Calculated properties

According to transition-state theory on optB88-vdW//r2SCAN+rVV10, the reaction O-H* + MoO2Cl2 → O-MoO2Cl* + HCl at a full inhibitor layer of (dimethylamino)trimethylsilane (bound by SiMe3(NMe2) + H* → SiC3H9* + C2H7N; 2.5 per nm²), less one molecule per cell, on α-cristobalite SiO₂(101) surface with a single-silanol density of 4.9 nm⁻² (lateral cell area 1.63 nm², under 10 Pa of gas) (remark: not checked against measurements; with estimated vibrations) has a Arrhenius activation energy of the reaction from the adsorbed state (400 °C) of 0.82 eV, a log10 of the rate constant of the reaction from the adsorbed state in s⁻¹ (400 °C) of 7.1, a log10 of the reverse rate constant in s⁻¹ (400 °C) of 10.2 and a log10 of the reaction probability per collision (400 °C) of -5.0.
At the transition-state theory on optB88-vdW//r2SCAN+rVV10 level, the reaction OH* + AcOH → OAc* + H2O (AcOH = acetic acid) on β-Si₃N₄(0001) surface with OH and NH densities of 6.0 and 6.0 nm⁻², respectively (lateral cell area 1.50 nm², under 10 Pa of gas) (remark: r2SCAN+rVV10 missed its lab check on sticking probabilities; the slab has a lower form) shows a Arrhenius activation energy of the reaction from the adsorbed state (250 °C) of 1.66 eV, a log10 of the rate constant of the reaction from the adsorbed state in s⁻¹ (250 °C) of -4.5, a log10 of the reverse rate constant in s⁻¹ (250 °C) of 0.7 and a log10 of the reaction probability per collision (250 °C) of -14.1.
At the transition-state theory on optB88-vdW//r2SCAN+rVV10 level, the reaction [C2H3O2]* + AlMe2(OiPr) → Me* + [C2H3O2]AlMe(OiPr)* (AlMe2(OiPr) = isopropoxodimethylaluminium) at a full inhibitor layer of acetic acid (bound by AcOH → C2H3O2* + ½ H2; 7.6 per nm²) on Ru(0001) (clean surface) (lateral cell area 1.57 nm², under 10 Pa of gas) (remark: not checked against measurements; with estimated vibrations) shows a Arrhenius activation energy of the reaction from the adsorbed state (250 °C) of 1.89 eV, a log10 of the rate constant of the reaction from the adsorbed state in s⁻¹ (250 °C) of -5.1, a log10 of the reverse rate constant in s⁻¹ (250 °C) of -1.7 and a log10 of the forward rate per site in s⁻¹, ignoring the reverse reaction (250 °C) of -10.4.